| Compound | Case | Theory | Remark | Electrostatic potential offset of layer 5 relative to layer 4 (averaged over each layer's atoms, layers labelled from the bottom) [mV] | Sheet density of electrons donated by layer 4 to layer 5 above [×10¹² cm⁻²] |
|---|---|---|---|---|---|
| 5-layer stack of MoS2 in AbA CaC AcA BaB AbA stacking | stacking written from the bottom layer up, anion sites capitalized | r²SCAN+rVV10 | not checked against measurements | -7.7 | 0.10 |